DFT results

| formula | space group | system | method | remark | calculated direct band gap [eV] |
|---|---|---|---|---|---|
| In1 S2 Sc1 | P6₃/mmc, #194 | biaxially strained by -4.5% in the (0001) plane | HSE06 | doubtful | 2.150 |
| Cd2 Hg2 Mg1 Te5 | R3m, #160 | - | HSE06 | - | 0.853 |
| InVO₄-V | - | - | DD-RSH-CAM | - | 3.981 |
| Ir1 Nb1 Sn1 | F4̄3m, #216 | biaxially strained by +1.6% in the (001) plane | SCAN | - | 1.279 |